DFT results

reaction Cu(CH3)* + H* → Cu* + CH4* on Al/Cu-terminated θ-CuAl2(101) by harmonic transition-state theory on RPBE//rev-vdW-DF2 => lg(k$_f$/s⁻¹) at 200 °C, site-normalised, unit coverages 2.1, lg(k$_f$/s⁻¹) at 300 °C, site-normalised, unit coverages 4.2, lg(k$_f$/s⁻¹) at 400 °C, site-normalised, unit coverages 5.6, log10 of the site-normalized backward rate constant in s⁻¹ at unit coverages, 300 °C -3.9
CH3CNC(CH2)CH2* → CH2C(CH2)NCCH2* + H* on Co/Si-terminated CoSi2(110) by harmonic transition-state theory on optB88-vdW//rev-vdW-DF2 (remark: the same calculation in rev-vdW-DF2 missed its lab check on barriers; the surface itself rearranges) => log₁₀ of the forward rate constant k$_f$ (s⁻¹) at 200 °C 6.2, log₁₀ of the forward rate constant k$_f$ (s⁻¹) at 300 °C 7.3, log₁₀ of the forward rate constant k$_f$ (s⁻¹) at 400 °C 8.1